Compound; Case; Functional; Intra-adsorbate Si–H bond length [Å]
SiH₄ adsorbate on Si-terminated Mo₃Si(110) bearing 8.9 Cl atoms nm⁻²; simulation cell of 1.35 nm² in the surface plane; rev-vdW-DF2; 1.49